First-principles data

crystal & space group & case & functional & result \\
\hline
As2 Sc3 Se1 & P6$_3$/mmc & - & r2SCAN & density 4.866 g/cm^3; ⟨d$_{NN}$⟩ 2.706 Å; a 3.869 Å; unit-cell parameter c 19.14 Å; mean distance between the selenium site and the 6 closest atoms 2.840 Å \\
Heusler TaCo$_2$Al & - & -1% biaxial strain in the (110) plane & PBEsol & density 10.74 g/cm^3; ⟨d$_{NN}$⟩ 2.522 Å; d$_{min}$(Co–first shell) 2.521 Å; longest Co–neighbour distance in the first coordination sphere 2.556 Å; relative change in the (110) interplanar spacing 0.746 % \\
Co10 Cu1 Fe1 & Cm & - & PBEsol & density 9.360 g/cm^3; ⟨d$_{NN}$⟩ 2.437 Å; a 4.938 Å; unit-cell parameter b 7.984 Å; unit-cell parameter c 6.499 Å; β (conventional cell) 101.1 ° \\
Cd2TaN3 & C2/m & - & r2SCAN & density 9.853 g/cm^3; ⟨d$_{NN}$⟩ 2.180 Å; a 5.630 Å; unit-cell parameter b 9.791 Å; unit-cell parameter c 5.802 Å; β (conventional cell) 109.3 ° \\